alpha-Al2O3 (R-3c), Ca on Al's site next to La on Al's site, charge 0, spin 1/2, about C1 symmetry, nucleus: Al with 6 O at 1.80 to 1.99 Å, 1.96 Å from the atom with the most spin by DD-PBE0 on HSE06 geometries (remark: the isotropic part lacks core polarization) -> isotropic ²⁷Al hyperfine coupling a -16.8 MHz, axial ²⁷Al hyperfine coupling b (A∥ = a + 2b) 0.49 MHz
wurtzite AlN (P63mc), Si on Al's site next to Ti on Al's site, charge 0, spin 1, about C1 symmetry, nucleus: Al with 4 N at 1.84 to 1.90 Å, 3.16 Å from the atom with the most spin by DD-PBE0 on HSE06 geometries (remark: the isotropic part lacks core polarization) -> isotropic ²⁷Al hyperfine coupling a 10.7 MHz, axial ²⁷Al hyperfine coupling b (A∥ = a + 2b) 0.77 MHz